compound	symmetry	case	method	remark	result
Zr$_2$InN	#194	indium-site bismuth, substitution level 1/8	DFT-r2SCAN	-	lattice constant a 3.292 Å; c lattice constant 14.92 Å; doped-site bond distance d$_{avg}$, averaged over the 12 nearest neighbours 3.208 Å; relative change in volume per atom 0.199 %
RbAgPtF6	P312	neutral Li interstitial, 27-atom cell	DFT-PBEsol	doubtful	M$_{tot}$ per cell 0.408 Bohr magnetons; highest spin magnetic moment among all atomic sites 0.062 Bohr magnetons
Mg$_2$NiO$_3$(11$\bar{2}$0) surface	#164	slab thickness = 6.0 Å	r2SCAN+rVV10	-	VBM depth below vacuum 4.30 eV
9R-BaRuO3	R-3m	Sb substituting for Ru (site 1 of 2), 1 in 6	optPBE-vdW	-	DOS near E$_F$ (about ±0.4 eV) 0.534 states/eV per atom
VAu$_7$Cu$_8$	#12	dopants on mutually distant sites	DFT-r2SCAN	-	DOS near E$_F$ (about ±0.4 eV) 0.376 states/eV per atom; spin polarisation of the electronic states near the Fermi level 15.31 %; M$_{tot}$ per cell 5.39 Bohr magnetons; highest spin magnetic moment among all atomic sites 2.353 Bohr magnetons
NaIBr$_3$	#2	-	DFT-r2SCAN	-	direction-averaged hole mass m$_h$ (harmonic mean) 1.501 m_e
MgZr$_2$Sn(100) surface	#139	slab thickness = 4.3 Å	WC	-	electron work function 3.16 eV
ZrIr2Si	-	(001) film, about 10 Å thick (on the ordered crystal's own axes), with Co for the outermost Ir	DFT-r2SCAN	-	magnetic moment 0.21 μB per atom
RhPt	#141	-	rev-vdW-DF2	-	DOS near E$_F$ (about ±0.4 eV) 1.597 states/eV per atom
WAu$_5$ZnPd	#42	-	DFT-PBEsol	-	volume 16.1 Å³/atom
TiMoAl$_4$	-	(001)-cut slab, approximately 12 Å in thickness, {001}-oriented in the parent tetragonal frame, copper in place of the outermost titanium	DFT-PBEsol	-	calculated E$_{gap}$ 0.00 eV
VNbO4	Pbcn	(010) surface, 5.7 Å film	DFT-HSE06	-	magnetic moment 0.33 μB per atom
LaBS$_3$	#11	-	DFT-HSE06	-	volume 22.0 Å³/atom
Ba$_2$NiN$_2$	#139	-	DFT-PBEsol	-	E$_{form}$ -0.50 eV atom⁻¹
VIr$_7$	#225	neutral nitrogen at an interstitial site, 32-atom simulation cell, Ir-rich chemical potentials	optB86b-vdW	doubtful: it includes the strain energy of another functional's geometry	defect formation energy 2.33 eV
TaNi$_2$Al$_3$(110) surface	#123	slab thickness = 8.1 Å	DFT-PBEsol	-	calculated E$_{gap}$ 0.00 eV
Heusler ZrRu$_2$Sn	-	neutral ruthenium antisite on the tin site, 32-atom host supercell	rev-vdW-DF2	doubtful: the average over energy may be far from the value at the Fermi level itself, and can even change the other way	DOS near E$_F$ (about ±0.4 eV) 0.420 states/eV per atom
BaBiBS4	P-1	-	DFT-r2SCAN	-	lattice constant a 6.270 Å; cell length b 7.675 Å; c lattice constant 8.202 Å
Pt$_5$Al$_3$	#55	aluminum-site arsenic (next to 2 Al and 10 Pt), substitution level 1/12	DFT-PBEsol	-	DOS near E$_F$ (about ±0.4 eV) 0.333 states/eV per atom
InAl$_2$N$_2$As	#8	nitrogen-site sulfur (site 1 of 4), substitution level 1/12	DFT-r2SCAN	-	lattice constant a 13.19 Å; cell length b 3.579 Å; c lattice constant 8.593 Å; doped-site bond distance d$_{avg}$, averaged over the 3 nearest neighbours 2.405 Å; relative change in volume per atom 4.293 %
CaMgPd(001) surface	#62	slab thickness = 12.6 Å	DFT-PBEsol	-	DOS near E$_F$ (about ±0.2 eV) 0.416 states/eV per atom
BaCuBi	P-6m2	(11-20) surface, 11.6 Å film	r2SCAN+SOC	-	electron affinity (EA) 3.08 eV
Pt$_2$PdSn$_6$(10$\bar{1}$0) surface	#164	slab thickness = 3.9 Å	DFT-PBEsol	-	DOS near E$_F$ (about ±0.2 eV) 0.477 states/eV per atom
Ra$_2$YMoO$_6$(110) surface	#225	slab thickness = 8.9 Å	DFT-HSE06	-	calculated E$_{gap}$ 0.00 eV